Computed values

gaseous IrCp(CO)2, name: dicarbonyl(cyclopentadienyl)iridium by ωB97X-D3(BJ) → zero-point vibrational energy 2.792 eV
AlNi (space group No. 221), Ge substituting for Ni at the (110) antiphase boundary, with a shift of 1/2[1-11], after sliding sideways from the ideal structure by r²SCAN → dNN(Ge), site closest to fault plane 2.444 Å, net atomic charge of Ge from Bader analysis, far from the fault -1.64 e, nearest-neighbor distance of Ge far from the fault 2.585 Å, ΔV_rel at a site remote from the fault plane 7.4 Å^3